DFT results

PBEsol+D3(BJ) gives CdHg$_{2}$C$_{3}$N$_{6}$ in C2/m (remark: doubtful: it includes the strain energy of another functional's geometry) a mixing energy relative to CdCN$_{2}$ and HgCN$_{2}$ in the R-3m structure of -0.177 meV per atom.